bare a-HfO2, surface O atom (bonded to H and 2 Hf; 0.5 Å below the adsorbate-free surface's top heavy atom) beside reacted HBr (split into Br (on Hf) and H (on O)), adsorbed at a surface density of 0.84 × 10¹⁴ per cm² by r2SCAN on r2SCAN+rVV10 geometries (remark: one small patch, and a learned potential made the glass; other products may be lower) -> Bader charge of O (ground state) -1.33 e, Bader charge of O (with the core hole, counting its charge) -0.81 e
pristine hexagonal La2O3(0001), O atom (bonded to C, and to 2 La of the surface) of intact adsorbed HCOOH, adsorbed at a surface density of 0.83 × 10¹⁴ per cm² by r2SCAN on r2SCAN+rVV10 geometries (remark: at best metastable, as a reacted form is lower; a bond of the surface opens; a little less sure, as it converged slowly) -> Bader charge of O (with the core hole, counting its charge) -0.76 e, adsorbate's gain of Bader electrons with the core hole (which overstates the charge transfer) 0.31
monoclinic zirconia (space group P21/c), nearest-neighbor Ga_Zr–Si_Zr pair, charge state -1 by r2SCAN -> Bader charge of O (one atom 2.9 Å from the defect's centre) -1.30 e, Bader charge of O (one atom 3.0 Å from the defect's centre) -1.50 e, Bader charge of Zr (one atom 3.1 Å from the defect's centre) 2.65 e, Bader charge of O (one atom 3.4 Å from the defect's centre) -1.29 e, Bader charge of O (one atom 3.6 Å from the defect's centre) -1.35 e, Bader charge of O (one atom 3.8 Å from the defect's centre) -1.29 e
α-alumina, nearest-neighbor La_Al–O_i pair, charge state -2 by r2SCAN -> Bader charge of O (one atom 3.1 Å from the defect's centre) -1.67 e, Bader charge of Al (one atom 3.4 Å from the defect's centre) 2.51 e, Bader charge of Al (one atom 3.5 Å from the defect's centre) 2.51 e, Bader charge of O (one atom 3.5 Å from the defect's centre) -1.66 e, Bader charge of O (one atom 3.8 Å from the defect's centre) -1.65 e, Bader charge of Al (one atom 4.0 Å from the defect's centre) 2.51 e